First-principles data

compound	symmetry	method	remark	mixing energy relative to Zr4P3O and Hf4P3O in the Cmmm structure [meV per atom]
Hf3OP3Zr	Imma, orthorhombic	r2SCAN	doubtful: the cell and its end members may not have kept one structure	-4.803